Calculated properties

- molybdenum phosphide (MoP) [P-6m2, hexagonal], nitrogen at an interstitial site, most stable interstitial site, N with 1 P + 3 Mo neighbours, P host atoms relaxed away from ideal sites, relative to gas-phase N2: r2SCAN+rVV10 on rescaled r2SCAN geometries (remark: not checked against measurements) solution energy (without zero-point energy) 2.45 eV, solution energy (with zero-point energy from r2SCAN) 2.50 eV
- titanium disilicide (TiSi2) [Cmcm, orthorhombic], gold at the silicon position, most stable of the symmetry-inequivalent sites, chemical-potential limits from the pure elements or the onset of spontaneous vacancies, other compounds neglected: optB86b-vdW on r2SCAN geometries (remark: not checked against measurements) solution energy (Ti-rich, Au from bulk Au) -0.64 eV, solution energy (Si-rich, Au from bulk Au) 0.21 eV